Calculations on Ni₂Ru₂Ir₅ (space group P-1) with r²SCAN yield an interband imaginary permittivity ε″ at 3 eV of 19 and an interband imaginary permittivity ε″ at 5 eV of 6.3.